Simulation summary

According to DFT-PBEsol, a neutral Si vacancy (site 2 of 13) in GeSi13 (R3m) (42-atom cell, Si-rich) (remark: doubtful: it includes the strain energy of another functional's geometry) has an E_f of 3.5 eV.
According to PET-OMat-S (machine-learned potential), neutral antisite Te on the S sublattice (Te_S) in Sn₃STe₂ (P3̄m1) (24-atom cell, from the pure elements) has an E_f of 0.4 eV.
According to DFT-r2SCAN, a neutral Pb vacancy defect (Vac_Pb) in PbGe₃ (P4̄m2) (32-atom cell, Ge-rich) (remark: doubtful: it includes the strain energy of another functional's geometry) has an E_f of 2.8 eV.
At the PBE+D3(BJ) level, a neutral S vacancy defect (Vac_S) (site 1 of 4) in Mo₃ReS₈ (Pmm2) (24-atom cell, from the pure elements) shows an E_f of 3.2 eV.
According to DFT-r2SCAN, neutral H at an interstitial site (Hᵢ) in WMoC (I4̄m2) (30-atom cell, from the pure elements) has an E_f of 0.1 eV.
According to SevenNet-l3i5 (machine-learned potential), a neutral C vacancy defect (Vac_C) in Mg₃CTe (Pm3̄m) (40-atom cell, from the pure elements) has an E_f of 0.8 eV.
At the PBE+D3(BJ) level, a neutral Al interstitial (Alᵢ) in In₂GaAl₂P₅ (Cm) (30-atom cell, from the pure elements) (remark: doubtful: it includes the strain energy of another functional's geometry) shows an E_f of 3.4 eV.
At the DFT-PBEsol level, a neutral Se vacancy defect (Vac_Se) in Cd₄TeSe₃ (P4̄3m) (32-atom cell, from the pure elements) shows an E_f of 2.6 eV.
At the PET-OMat-S (machine-learned potential) level, neutral antisite Zr on the Ti sublattice (Zr_Ti) in Ba₃ZrTi₂O₉ (Amm2) (30-atom cell, from the pure elements) shows an E_f of -0.9 eV.
At the PET-OMat-S (machine-learned potential) level, a neutral Ti vacancy defect (Vac_Ti) in Hf₂TiCN₂ (P3̄m1) (24-atom cell, from the pure elements) shows an E_f of 3.3 eV.
According to vdW-DF-C09, neutral antisite Sn on the Pt sublattice (Sn_Pt) in SnPtS₄ (Imma) (24-atom cell, from the pure elements) has an E_f of -0.2 eV.
At the DFT (LDA) level, a neutral Li interstitial in Li (R-3m) (under +2% of biaxial strain in the (111) plane, 36-atom cell, from the pure elements) shows an E_f of 0.6 eV.
At the PET-MAD-S 1.6 (machine-learned potential) level, a neutral Ti vacancy defect (Vac_Ti) (14-fold site) in Ti₅Ga₄ (P6₃/mcm) (36-atom cell, Ga-rich) shows an E_f of 2.0 eV.
At the MACE-MPA-0 (machine-learned potential) level, a neutral Cu vacancy defect (Vac_Cu) in cuprite dicopper oxide (24-atom cell, O-rich) shows an E_f of -0.6 eV.
According to DFT-r2SCAN, a neutral La interstitial (Laᵢ) in La₅Sb₃ (P6₃/mcm) (32-atom cell, Sb-rich) has an E_f of 3.3 eV.
At the DFT-r2SCAN level, a neutral Bi vacancy defect (Vac_Bi) in Ge₂BiSbTe₅ (Cm) (36-atom cell, from the pure elements) (remark: doubtful: it includes the strain energy of another functional's geometry) shows an E_f of 0.9 eV.
According to revPBE, a neutral Pb vacancy defect (Vac_Pb) (6-fold site) in Pb₃ZrTi₂O₉ (Pm) (30-atom cell, from the pure elements) (remark: doubtful: it includes the strain energy of another functional's geometry) has an E_f of 3.1 eV.
According to PET-MAD-S 1.6 (machine-learned potential), neutral antisite Si on the C sublattice (Si_C) (site 1 of 3) in SiC (carborundum) (C2) (30-atom cell, C-rich) has an E_f of 3.7 eV.
According to DFT-r2SCAN, a neutral O vacancy (site 1 of 6) in MgZn5O6 (P3m1) (36-atom cell, from the pure elements) (remark: doubtful: it includes the strain energy of another functional's geometry) has an E_f of 4.4 eV.
According to DFT-PBEsol, a neutral Mg vacancy defect (Vac_Mg) (4-fold site) in Mg₄ZrTiO₈ (C2/m) (28-atom cell, from the pure elements) has an E_f of 8.9 eV.
At the PET-OMAD-S (machine-learned potential) level, a neutral Si vacancy defect (Vac_Si) (next to 2 Mo, 5 Si and 3 W) in WMoSi₄ (Cmmm) (36-atom cell, from the pure elements) shows an E_f of 2.2 eV.
At the DFT-PBEsol level, a neutral Cu vacancy defect (Vac_Cu) in AlCu (R3̄m) (32-atom cell, Al-rich) shows an E_f of 0.8 eV.
According to rVV10, a neutral Se vacancy defect (Vac_Se) (site 2 of 3) in Bi₂Sb₂Se₃Te₃ (Cm) (30-atom cell, from the pure elements) has an E_f of 2.0 eV.
According to SevenNet-0 (machine-learned potential), a neutral Se vacancy (next to 3 Sb) in a sheet of GeSb2Se2Te2 (28-atom cell, from the pure elements) (remark: doubtful: it includes the strain energy of another functional's geometry) has an E_f of 1.3 eV.